{"compound": "single Ti_Si substitution 5.1 Å below the Si-terminated (021) surface of C49-TiSi2", "system": "b the longest axis and a the shortest", "method": "BEEF-vdW on rescaled rev-vdW-DF2 geometries", "remark": "the same calculation in rev-vdW-DF2 missed its lab check on pure metals; the real surface would probably be partly covered by its own adatoms", "substitution energy of Ti for Si relative to bulk Ti and bulk Si [eV]": 1.22}
{"compound": "Si/Ti-terminated (0001) face of Ti5Si3 with one platinum atom substituted at a top-layer silicon site", "method": "rev-vdW-DF2", "remark": "this method missed its lab check on pure metals", "substitution energy of Pt for Si relative to bulk Pt and bulk Si [eV]": 0.22, "segregation energy relative to the equivalent site 5.1 Å below the surface (negative if this site is favored) [eV]": -0.24}